{"formula": "monoclinic intermetallic Au3Sn4(100)", "sg": "C2/m", "case": "11.3 Å slab", "xc": "vdW-DF3-opt2", "DOS within ~0.2 eV of E_F [states/eV per atom]": 0.397}
{"formula": "tetragonal intermetallic VNi(001)", "sg": "P4/nmm", "case": "10.8 Å slab", "xc": "PBEsol+SOC", "DOS within ~0.2 eV of E_F [states/eV per atom]": 1.046, "maximum site-projected spin moment [Bohr magnetons]": 1.352, "largest magnitude of the atomic orbital moment μ_L [Bohr magnetons]": 0.017}
{"formula": "tetragonal intermetallic CaYPt2(110)", "sg": "P4/mmm", "case": "4.9 Å slab", "xc": "vdW-DF-C09", "DOS within ~0.2 eV of E_F [states/eV per atom]": 0.487}
{"formula": "LaIrPdGa2", "sg": "P4/nmm", "case": "(100) surface, 6.4 Å film", "xc": "DFT (r2SCAN)", "remark": "doubtful", "DOS within ~0.2 eV of E_F [states/eV per atom]": 0.517}
{"formula": "tetragonal intermetallic PdSn4", "sg": "P4/nbm", "xc": "hybrid DFT (HSE06)", "DOS within ~0.2 eV of E_F [states/eV per atom]": 0.406}
{"formula": "orthorhombic intermetallic Ca2Cu2Ga(100)", "sg": "Immm", "case": "8.5 Å slab", "xc": "hybrid DFT (HSE06)", "remark": "doubtful", "DOS within ~0.2 eV of E_F [states/eV per atom]": 0.306}
{"formula": "monoclinic tantalum vanadium carbide (TaV5C6)", "sg": "C2/m", "case": "(010) surface plane, 13.3 Å slab", "xc": "DFT (PBEsol)", "DOS within ~0.2 eV of E_F [states/eV per atom]": 0.551}
{"formula": "tetragonal intermetallic Ta4In(001)", "sg": "I4/m", "case": "6.9 Å slab", "xc": "N12-SX", "DOS within ~0.2 eV of E_F [states/eV per atom]": 0.460}
{"formula": "hexagonal ordered ZrSb0.5P0.5(11-20)", "sg": "P63/mmc", "case": "3.8 Å slab", "xc": "hybrid DFT (HSE06)", "DOS within ~0.2 eV of E_F [states/eV per atom]": 0.331}
{"formula": "trigonal intermetallic Co4PdNi(11-20)", "sg": "P3m1", "case": "6.3 Å slab", "xc": "DFT (r2SCAN)", "DOS within ~0.2 eV of E_F [states/eV per atom]": 0.808, "spin polarisation near the Fermi level [%]": -66.55, "maximum site-projected spin moment [Bohr magnetons]": 2.175}
{"formula": "tetragonal intermetallic MgSc3Ru2(110)", "sg": "P4/mmm", "case": "9.1 Å slab", "xc": "DFT (r2SCAN)", "remark": "doubtful", "DOS within ~0.2 eV of E_F [states/eV per atom]": 0.797}
{"formula": "monoclinic intermetallic CaAg3Ga3(001)", "sg": "P21/m", "case": "8.9 Å slab", "xc": "vdW-DF-C09", "DOS within ~0.2 eV of E_F [states/eV per atom]": 0.402}
{"formula": "orthorhombic lanthanum nickel germanide (LaNiGe2)", "sg": "Pnma", "case": "(110) surface plane, 9.0 Å slab", "xc": "hybrid DFT (HSE06)", "DOS within ~0.2 eV of E_F [states/eV per atom]": 0.341}
{"formula": "rhombohedral intermetallic MoPd2", "sg": "R-3m", "xc": "BLYP", "DOS within ~0.2 eV of E_F [states/eV per atom]": 1.103, "⟨v_F⟩ [10⁵ m/s]": 3.925}
{"formula": "NbRhNi2", "sg": "Pmmn", "case": "(100) surface, 8.5 Å film", "xc": "DFT (r2SCAN)", "DOS within ~0.2 eV of E_F [states/eV per atom]": 0.853}
{"formula": "tetragonal lanthanum nickel tin phosphide (LaNi2SnP)", "sg": "P4/nmm", "case": "(100) surface plane, 10.6 Å slab", "xc": "DFT (r2SCAN)", "DOS within ~0.2 eV of E_F [states/eV per atom]": 0.621}
{"formula": "tetragonal ordered ScSe0.8S0.2", "sg": "I4/m", "xc": "WC", "DOS within ~0.2 eV of E_F [states/eV per atom]": 0.442}
{"formula": "orthorhombic titanium oxide (Ti6O)", "sg": "Cmmm", "case": "(010) surface plane, 12.2 Å slab", "xc": "WC", "DOS within ~0.2 eV of E_F [states/eV per atom]": 1.157}
{"formula": "Sr2MgZn", "sg": "P4/mmm", "case": "(110) surface, 5.5 Å film", "xc": "DFT (PBEsol)", "remark": "doubtful", "DOS within ~0.2 eV of E_F [states/eV per atom]": 0.879}
{"formula": "strontium silver gallium sulfide (SrAg2GaS4)", "case": "thin (100)-oriented layer, ca. 10 Å thick, in the ordered crystal's own setting, outermost S sites occupied by O", "xc": "DFT (PBEsol)", "DOS within ~0.2 eV of E_F [states/eV per atom]": 0.381}
{"formula": "tetragonal intermetallic HfTa2Mn3(110)", "sg": "P4/mmm", "case": "6.5 Å slab", "xc": "DFT (r2SCAN)", "DOS within ~0.2 eV of E_F [states/eV per atom]": 0.677, "spin polarisation near the Fermi level [%]": -20.83, "maximum site-projected spin moment [Bohr magnetons]": 2.873}
{"formula": "TiAl3N4", "sg": "I4/mmm", "case": "(100) surface, 10.3 Å film", "xc": "hybrid DFT (HSE06)", "DOS within ~0.2 eV of E_F [states/eV per atom]": 0.192}
{"formula": "trigonal intermetallic Ba6Pd2Zn(11-20)", "sg": "P-31m", "case": "7.9 Å slab", "xc": "hybrid DFT (HSE06)", "DOS within ~0.2 eV of E_F [states/eV per atom]": 0.686}
{"formula": "titanium zinc oxide (Ti3Zn2O)", "case": "thin (001)-oriented layer, ≈8-Å-thick layer, indices in the ordered crystal's lattice basis", "xc": "TASK", "DOS within ~0.2 eV of E_F [states/eV per atom]": 0.661}